First-principles data

CaGa2 (Imma)
functional: DFT-r2SCAN
lowest principal value of ρe-ph at 300 K from the r2SCAN functional: 24.05 μΩ cm
ratio of the largest to the smallest principal resistivity calculated with r2SCAN: 2.17
ρph(77 K) from Ziman's formula with r2SCAN: 5.65 μΩ cm
temperature coefficient of resistivity (TCR) due to electron-phonon scattering at 300 K, calculated with r2SCAN: 0.356 % per K
Drude relaxation time at 300 K (r2SCAN): 13.0 fs
plasma energy ħω_p (r2SCAN): 3.36 eV

GeNb2O6 (Cc)
functional: r2SCAN with independent particles and HSE06's gap, at long wavelengths
long-wavelength birefringence in the independent-particle approximation: 0.138
zero-frequency IPA refractive index n(0): 2.37

BiLi2Pd (F-43m)
functional: DFT-r2SCAN
smallest principal plasma frequency ħω_p: 5.87 eV
solar absorptivity of a planar surface: 40 %
plasmonic quality factor −ε1/ε2 at 633 nm: 0.65
reflectance (633 nm): 38 %
luminous transmittance in daylight (10 nm film): 78 %

PdRb2Te2 (Immm)
functional: r2SCAN+rVV10
calculated density: 4.79 g cm⁻³
formation energy ΔEcp relative to the most competing phases: 43 meV per atom
atomization energy per atom: 3.12 eV atom⁻¹

BaHAt (P-6m2)
functional: r2SCAN+rVV10
net spin moment: 0.00 μB/atom

SbPo (Fm-3m)
functional: r2SCAN+rVV10
net spin moment: 0.00 μB/atom

BrLuO3Th (P4/nmm)
functional: optB86b-vdW
calculated density: 8.67 g cm⁻³
formation energy ΔEcp relative to the most competing phases: 39 meV per atom

CeO4Se2Th2 (I4mm), temperature: 300
functional: DFT-PBEsol
mean relative phonon linewidth at 300 K (BTE, PBEsol): 1.7 %
thermal-conductivity-weighted median phonon mean free path Λ50 at 300 K (Boltzmann transport, PBEsol): 29.1 nm

AgBiO6Ti2 (R3)
functional: r2SCAN, static, by perturbation theory
zero-frequency second-order non-linear optical coefficient d of the powder: 15.72 pm/V
static SHG coefficient d for parallel polarizations in the optimal direction: 28.00 pm/V

Ba2S3 (Ibam)
functional: r2SCAN+rVV10
calculated Kane parameter Ep for the transition across the lowest direct bandgap: 0.00 eV

B2Ba3O12Ti3 (P-62m)
functional: r2SCAN, of the electrons alone, at long wavelengths
refractive index: 2.142
optical anisotropy Δn: 0.176

AgTe2Y (P3m1)
functional: r2SCAN+rVV10
mean atomic volume: 31.3 A^3/atom

NaZn2InS4 (R-3m)
functional: DFT-r2SCAN
E_form: -1.02 eV atom⁻¹

YAg2 (I4/mmm)
functional: DFT-PBEsol
300 K nanowire resistivity for a square cross section 8 nm on a side: 25.1 μΩ cm

Ge2HoPd2 (P4/nmm)
functional: DFT-PBEsol
E_form: -0.81 eV atom⁻¹

B2BeC2 (Pbcm)
functional: PBEsol, Reuss's bound at 300 K
PBEsol-calculated K_Reuss at 300 K: 142.1 GPa